{"compound": "Li2SrSnS4", "space_group": "I-42m", "method": "r²SCAN+U, at the ground state's structure", "predicted Ce³⁺ 5d level position below the host CBM [eV]": 0.54}